NCl (space group F-43m) by PET-OMat-S (machine-learned potential) (remark: doubtful: it includes the strain energy of another functional's geometry) → energy relative to the P-1 structure 2636 meV/atom